DFT results

We ran GGA-PBEsol on Cd3 S2 Se2 Zn1 (space group No. 6) and found that its average bond length from Zn to its 4 closest atoms is 2.400 Å and its average bond length from Cd to its 4 closest atoms is 2.580 Å.